{"formula": "AlGa2B6", "sg": "R-3m", "xc": "WC", "remark": "doubtful: it includes the strain energy of another functional's geometry", "energy of mixing from AlB2 and GaB2 in the P6/mmm structure [meV/atom]": 11.63}